We ran PBEsol on orthorhombic MnFePtNi (Pmmm, no. 47) (+4.5% shear, axes [100] and [010]) and found that its magnetization M is 0.00 Bohr magnetons per atom.
We ran RPBE on monoclinic MnFe2CoNi8 (C2/m, no. 12) (+1% strain applied along the [100] axis) and found that its magnetization M is 1.30 Bohr magnetons per atom.
When trigonal RhCo4Ni (P3m1, no. 156) (+2.25% [1-100] uniaxial strain, lateral dimensions fixed) is calculated with PBEsol, the magnetization M is 1.31 Bohr magnetons per atom.
When β-iron monoboride is calculated with PBEsol, the magnetization M is 0.58 Bohr magnetons per atom. In the lab, it shows a saturation moment per atom of 0.56 μB (FeB type, bulk magnetic measurements).
When orthorhombic CuFeSeTe (Pmm2, no. 25) is calculated with r²SCAN+rVV10, the magnetization M is 0.94 Bohr magnetons per atom.
We ran LDA on Cu2Al2HfSnO8 (Imm2) and found that its magnetization M is 0.02 Bohr magnetons per atom.
We ran LDA on trigonal MoReSn2Te8 (P3m1, no. 156) and found that its magnetization M is 0.00 Bohr magnetons per atom.
When trigonal Mn2ZnHgSb4 (P-3m1, no. 164) is calculated with PBE (remark: not the ground state), the magnetization M is 0.63 Bohr magnetons per atom.
When orthorhombic Li2MnNbO4 (Imma, no. 74) (+1.5% (010) biaxial strain) is calculated with PBE, the magnetization M is 0.59 Bohr magnetons per atom.
When cubic MnRuNiGe (F-43m, no. 216) is calculated with PBEsol, the magnetization M is 1.05 Bohr magnetons per atom.
We ran AM05 on monoclinic HfMn3Fe3SiGe5 (P2, no. 3) (-0.8% (100) biaxial strain) and found that its magnetization M is 0.70 Bohr magnetons per atom.
When monoclinic PtPdNi2 (Cm, no. 8) (antiferromagnetic order between adjacent (100) planes) is calculated with LDA, the magnetization M is 0.00 Bohr magnetons per atom.
When A-type europium(III) oxide (P-3m1, no. 164) is calculated with HSE06, the magnetization M is 2.40 Bohr magnetons per atom.
We ran LDA on hexagonal Fe6GaSb (P-6m2, no. 187) (antiferromagnetic order between adjacent (0001) planes) and found that its magnetization M is 0.04 Bohr magnetons per atom.
We ran PBE on tetragonal ScMn4Ga4Al4 (I4/mmm, no. 139) and found that its magnetization M is 0.57 Bohr magnetons per atom.
We ran LDA on tetragonal MnAu2 (I4/mmm, no. 139) and found that its magnetization M is 1.31 Bohr magnetons per atom. Measurements on it find a saturation moment per atom of 1.13 μB (tetragonal, in a saturating field, field-induced ferromagnetic state, fields up to 300 kOe, pulsed-field magnetization).
We ran RPBE on Ni (Fm-3m) (started as fcc) and found that its magnetization M is 0.66 Bohr magnetons per atom. Measurements on it find a saturation moment per atom of 0.61 μB (fcc, 298 K).
We ran PBE+D3(BJ) on trigonal VTeSe (P3m1, no. 156) (keeping the NiTeSe lattice) and found that its magnetization M is 0.43 Bohr magnetons per atom.
When rhombohedral LaFe3B4O12 (R32, no. 155) is calculated with PBEsol+U (remark: not the ground state), the magnetization M is 0.75 Bohr magnetons per atom.
We ran LAK on orthorhombic TiTaO4 (Pmn2_1, no. 31) (-1% (100) biaxial strain) and found that its magnetization M is 0.09 Bohr magnetons per atom.
When cubic PdPtMn2 (F-43m, no. 216) is calculated with rSCAN (remark: not the ground state), the magnetization M is 2.17 Bohr magnetons per atom.
We ran WC on tetragonal Ag2CoMnO4 (I-4m2, no. 119) and found that its magnetization M is 0.72 Bohr magnetons per atom.
We ran PBEsol on tetragonal Fe5Pt3Ni2 (P4/mmm, no. 123) (at 10 GPa) and found that its magnetization M is 1.55 Bohr magnetons per atom.
When a two-dimensional structure of CrNbTe4 is calculated with PBE, the magnetization M is 0.41 Bohr magnetons per atom.
We ran PBE+U on monoclinic Sr2IrMnO6 (P2_1/c, no. 14) and found that its magnetization M is 0.20 Bohr magnetons per atom.
We ran PBEsol on RuFe3Sn4 (R3) and found that its magnetization M is 0.57 Bohr magnetons per atom.
We ran PBE+U on cubic Mg16EuAl12 (I-43m, no. 217) and found that its magnetization M is 0.25 Bohr magnetons per atom.
When orthorhombic ordered CrSe0.5Te0.5 (Pmn2_1, no. 31) (+0.8% strain applied along the [100] axis) is calculated with PBEsol, the magnetization M is 0.00 Bohr magnetons per atom.
We ran LDA on a two-dimensional structure of vanadium disulfide (keeping the VSe2 lattice) and found that its magnetization M is 0.05 Bohr magnetons per atom.
We ran r2SCAN on rhombohedral Li3CaMnP3 (R-3, no. 148) and found that its magnetization M is 0.00 Bohr magnetons per atom.
When orthorhombic MnFe2Co2 (Fmmm, no. 69) (-3% (001) biaxial strain) is calculated with PBE, the magnetization M is 1.73 Bohr magnetons per atom.
We ran rSCAN on cubic CoFe (Pm-3m, no. 221) and found that its magnetization M is 2.43 Bohr magnetons per atom. In the lab, CoFe (Pm-3m) shows a saturation moment per atom of 2.42 μB (ordered alloy).